According to r2SCAN, In3AsS2 (C2/m) has a N(E) within ~0.4 eV of E_F of 0.251 states/eV per atom.

According to HSE06, Sc2MnAgC (P4/mmm) (+1% uniaxial strain parallel to [001]) has a N(E) within ~0.4 eV of E_F of 0.426 states/eV per atom, a largest local spin magnetic moment μ_spin of 3.642 Bohr magnetons, a strain energy of 0.957 meV/atom and a longitudinal stress in uniaxial tension (+) or compression (−) of 1.765 GPa.

At the LAK level, Ta2NbSn3Se6 (P-62m) (remark: doubtful: the k-mesh, or the interpolation on it, may be too coarse) shows a N(E) within ~0.4 eV of E_F of 0.385 states/eV per atom.

At the AM05 level, W2InGaO8 (Imm2) shows a N(E) within ~0.4 eV of E_F of 0.446 states/eV per atom.

According to r2SCAN, RuIr3O8 (R-3) has a N(E) within ~0.4 eV of E_F of 0.603 states/eV per atom.

At the r2SCAN level, HfTi2Zr6Ag3 (Cmmm) shows a N(E) within ~0.4 eV of E_F of 0.835 states/eV per atom, a frequency of the highest optical mode at Γ in the computed cell of 225.4 cm⁻¹ and a mixing energy relative to HfZr2Ag and TiZr2Ag in the P4/mmm structure of 6.043 meV/atom.

According to vdW-DF, HfV2Rh9 (P-3m1) (biaxially strained by +1.6% in the (0001) plane) has a N(E) within ~0.4 eV of E_F of 0.794 states/eV per atom.

At the BEEF-vdW level, Sc4PAsSb2 (P2/m) shows a N(E) within ~0.4 eV of E_F of 0.251 states/eV per atom.